{"compound": "Ga in Ag at 415 °C and −1.5 GPa", "method": "PBEsol barriers and modes in the five-frequency model", "remark": "positive pressure is hydrostatic tension", "base-10 logarithm of the solute diffusivity D in cm²/s": -14.49}
{"compound": "tin in copper at −1.5 GPa and 400 °C", "method": "PBEsol barriers and modes in the five-frequency model", "remark": "positive pressure is hydrostatic tension", "base-10 logarithm of the solute diffusivity D in cm²/s": -15.96}
{"compound": "Cu in a dilute Rh–Cu alloy at 770 °C", "method": "PBEsol barriers and modes in the five-frequency model", "base-10 logarithm of the solute diffusivity D in cm²/s": -20.46}
{"compound": "Sb in a dilute Cu–Sb alloy at 300 °C", "method": "PBEsol barriers and modes in the five-frequency model", "base-10 logarithm of the solute diffusivity D in cm²/s": -17.13}